AsTl in Fm-3m / DFT (r2SCAN) / magnetic moment 0.00 μB per atom
AgBiI4O12 in Cc / r2SCAN+rVV10 (remark: without LO-TO splitting) / highest zone-center phonon 811 cm⁻¹